Calculated properties

compound & space group & system & theory & remark & H height above the topmost atom of the film [angstrom] & shortest H–Rh adsorbate–substrate distance [angstrom] \\
\hline
Rh & Fm-3m & free-standing 3.08 nm thick (111) film, 14 atomic layers, with 8 H atoms/nm² adsorbed in an ordered layer on the top face & r²SCAN & magnetic here, unlike the bulk, perhaps spuriously & 0.95 & 1.82 \\